Calculated properties

Within RPBE, interstitial H in Fe (Im-3m) (ferromagnetic, most stable site, H next to 4 Fe) is found to have a minimum H-Fe distance of 1.67 Å and a distance from H to the nearest ideal Fe lattice site of 1.60 Å.